According to hybrid DFT (HSE06), a (112̄0)-oriented film of CuO₂Br (about 9 Å thick (on the ordered crystal's own axes), with Ni for the outermost Cu) has a density of states within about 0.2 eV of the Fermi level of 0.234 states/eV per atom, a spin polarisation near the Fermi level of -2.57 % and a largest spin moment on one atom of 1.295 μB.
At the PET-OMAD-S (machine-learned potential) level, Sr₃InAlSi₂ (space group Imm2, no. 44) shows an energy of formation of -0.42 eV per atom.
According to DFT (PBEsol), a Hf₃ZrCo₂(110) slab (space group Pmc2₁, no. 26) (7.6 Å film) has a work function of 3.51 eV.
At the TASK level, a CdHgTe₂(001) slab (space group Pnma, no. 62) (18.0 Å film) shows a calculated band gap of 1.47 eV.
At the DFT (LDA) level, MgGeF₄ (space group P1, no. 1) (remark: doubtful) shows a mean electron mass of 2.33 electron masses.
At the PET-OMAD-S (machine-learned potential) level, a neutral aluminum vacancy defect (site 4 of 4) in InAl₄As₂Sb₃ (space group Cm, no. 8) (30-atom cell, from the pure elements) shows a defect formation energy of 2.49 eV.
According to DFT (LDA), Ni2H (space group P-3m1) has a density of states within about 0.4 eV of the Fermi level of 1.438 states/eV per atom, a spin polarisation near the Fermi level of -15.77 % and a largest spin moment on one atom of 0.152 μB.
According to PBEsol+DMFT, carbon substituting for nitrogen (next to 2 Nb, 1 Ti and 3 W) in TiNbW₂N₄ (space group Amm2, no. 38) (1 in 12) has a largest lasting moment of a d shell in the paramagnet of 0.077 μB and a largest instantaneous moment of a d shell of 1.587 μB.
According to hybrid DFT (HSE06), a Pd₅Sn(101̄0) slab (space group R32, no. 155) (8.3 Å film) has a calculated band gap of 0.00 eV.
According to DFT (PBEsol), an alpha-gallium oxide(0001) slab (9.0 Å film) has an ionization potential of 6.94 eV.
According to BLYP, hafnium substituting for strontium in Sr₂MgAg₃Bi₄ (space group C222, no. 21) (1 in 6) has a density of states within about 0.4 eV of the Fermi level of 0.225 states/eV per atom.
According to DFT (PBEsol), a neutral platinum vacancy defect (11-fold site) in Pt₅AlSn (space group P4/mmm, no. 123) (28-atom cell) has a density of states within about 0.4 eV of the Fermi level of 0.503 states/eV per atom.
At the r²SCAN+D3(BJ) level, germanium substituting for niobium in NbB₂ (niobium diboride) (space group P3̄m1, no. 164) (1 in 18) shows a density of states within about 0.4 eV of the Fermi level of 0.309 states/eV per atom.
At the LAK level, neutral indium on the arsenic site (next to 4 Ga) in In₄Ga₂P₃As₃ (space group P4̄m2, no. 115) (24-atom cell) (remark: doubtful) shows a net spin moment of the cell of 0.222 μB and a largest spin moment on one atom of 0.045 μB.
At the DFT (r2SCAN) level, a neutral titanium vacancy defect in TiGaF₆ (space group R3̄, no. 148) (32-atom cell) shows a mean outward shift of the defect site's first shell of neighbours of 0.292 Å and a largest shift of a host atom of 0.311 Å.
At the hybrid DFT (HSE06) level, the (100) surface of SnTe3 (space group P4/nmm) (4.4 Å film) shows a work function of 4.12 eV.
At the AM05 level, the (100) surface of Hf3Se (space group I-4) (10.8 Å film) shows a work function of 2.86 eV.
According to DFT (PBEsol), Rb₂NaZrOF₅ (space group I4mm, no. 107) has an energy of formation of -3.13 eV per atom.
At the optB88-vdW level, a SrGeN₂(001) slab (space group P2₁/c, no. 14) (13.1 Å film) (remark: doubtful: it includes the strain energy of another functional's geometry) shows a surface energy of 1.34 J/m².
According to hybrid DFT (HSE06), a TaIrNiZn(100) slab (space group I4̄m2, no. 119) (3.9 Å film) (remark: doubtful) has a work function of 4.22 eV.
At the rev-vdW-DF2 level, a neutral Pd vacancy (site 4 of 4) in Ca3MgPd8 (space group Cm) (36-atom cell, from the pure elements) (remark: doubtful: it includes the strain energy of another functional's geometry) shows a defect formation energy of 1.62 eV.
According to r²SCAN+D3(BJ)-ATM, sodium substituting for lithium in KLiCu₂Br₄ (space group I222, no. 23) (1 in 4) has a substitution energy of 0.13 eV.
At the hybrid DFT (HSE06) level, a RuTlF₆(112̄0) slab (space group R3̄m, no. 166) (15.5 Å film) shows a calculated band gap of 3.12 eV.
At the r²SCAN+SOC level, a RbTlI₂(112̄0) slab (space group R3m, no. 160) (14.7 Å film) (remark: doubtful: it includes the strain energy of another functional's geometry) shows a surface energy of 0.15 J/m².